Calculations on the band of the rock of CH3 bonded to Si (mixed with the bend of OH bonded to Si; antisymmetric Si-C stretch of CH3 bonded to Si; the highest in wavenumber of 3 such; 14 modes per cell) on trimethylsilylated α-cristobalite SiO$_2$(101) (2.4 OSiMe3/nm², 2.4 OH/nm²) (cell area 1.6 nm²) with GGA-PBEsol (remark: such values missed their lab check in r2SCAN+rVV10; one of several forms of this termination) yield a harmonic wavenumber (intensity-weighted mean) of 832 cm-1.